When the reaction O-[C3H7Cl2Si]* + HfCl4 → O-HfCl3* + [C3H7Cl2Si]Cl* at a full inhibitor layer of trichloro(propyl)silane (bound by Si(nPr)Cl3 + H* → SiC3H7Cl2* + HCl; 2.5 per nm²), less one molecule per cell, on amorphous HfO2 with 6.7 OH per nm² (1.19 nm² cell) is calculated with ωB97M-V//r2SCAN+rVV10 (remark: not checked against measurements; an unconfirmed saddle; one patch of a glass that a learned potential made), the ETS − E(separated reactants) is -0.62 eV and the energy barrier with respect to the adsorbed state is 1.54 eV.